Simulation summary

Within r²SCAN with HSE06 band edges, the point defect H_i in Ba6SnNb4O18 in R-3m, #166 (in the growth that favours it most) is found to have a formation energy (E_F = E_g/2) of 0.05 eV.
The point defect N_Se in MoSeS (molybdenum sulfide selenide) in P-6m2, #187 (in the growth that favours it most) was studied in r²SCAN+rVV10 with HSE06 band edges (remark: further charges may be stable), where its formation energy (E_F = E_g/2) equals 1.18 eV.
F vacancy in BaMgF4 in Cmc21 (site 4a at 0 0.48 0.35, in the growth that favours it most) was studied in r²SCAN with HSE06 band edges, where its formation energy (E_F = E_g/2) equals -1.86 eV.
Within r²SCAN with HSE06 band edges, the point defect Ca_Ga in wurtzite gallium(III) nitride (in the growth that favours it most) (remark: further charges may be stable) is found to have a formation energy (E_F = E_g/2) of 2.35 eV.